Computed values

LAK on r2SCAN geometries predicts that a Ga atom (bonded to 4 O; 2.99 Å from the defect) at interstitial H (charge +1; as a hydroxyl; nearest metals Ga at 2.4 Å, Zn at 2.5 Å, Zn at 2.7 Å, Zn at 2.8 Å and Ga at 2.9 Å) in amorphous InGaZnO4 (remark: such values missed their lab check; a learned potential made the glass; includes a lasting rearrangement of the glass) has a quadrupole coupling C_Q of ⁷¹Ga of 22.2 MHz.